When thermal ALD of Pt on Pt(111) from Pt(MeCp)(CH3)3, then H2 (doses: 10 Pa for 2 s then 100 Pa for 10 s, with 5 s purges) is calculated with a mean-field microkinetic model on rev-vdW-DF2 (worse than guessing on published processes) (remark: this model missed its lab check; the model has no sink for the precursor's carbon, so any that stays limits growth; no growth of Pt; that may be false, as this functional puts deposition too far uphill), the net GPC (Pt, 200 °C) is 0.00 atoms/nm².